formula  space group  method  remark  ΔE (vs. C222 phase) [meV/atom]
CuAu-ordered InGaSb2  P-4m2  PBEsol  -  -78.14
SiSn  Fm-3m, #225  revTPSS  doubtful: it includes the strain energy of another functional's geometry  66.17
intermetallic InSn  Pm-3m, #221  PBE  doubtful: it includes the strain energy of another functional's geometry  -12.25